formula  space group  case  functional  result
TaSnS₄  P2/m, monoclinic  -  PBE+D3(BJ)  electronic DOS in a window of about ±0.2 eV centered on the Fermi energy 0.407 states/eV per atom; Hill shear modulus 26.07 GPa; modulus of elasticity (Hill average) 63.59 GPa
Ni3Sn4  C2/m  (001) surface, 5.0 Å film  DFT-LDA  surface energy σ 1.09 J/m^2